compound & case & theory & remark & reverse barrier [eV] \\
\hline
SiO$_{2}$/Si$_{0.75}$Ge$_{0.25}$(001) strained to Si & Si dangling bond (backed by two Si and one Ge, a centre of the Pb family) near the interface, 0.9 Å into the Si0.75Ge0.25 from interface 1, total charge +1, reaction: Si-H + H on an anion → bare Si + H2 & DFT-r2SCAN & one path at one site in one model; a lower spin state wasn't relaxed; the same calculation in HSE06 missed its lab check & 0.34 \\
O vacancy near the amorphous Al$_{2}$O$_{3}$/amorphous InGaZnO$_{4}$ interface & 0.6 Å into the amorphous Al2O3 from interface 1, total charge 0, reaction: the O vacancy + H2 → 2 H on its cations & DFT-HSE06 & one path at one site in one model; an end point may not be fully relaxed; may include a change elsewhere in the stack; its electrons have left the vacancy; not checked against measurements & 0.88 \\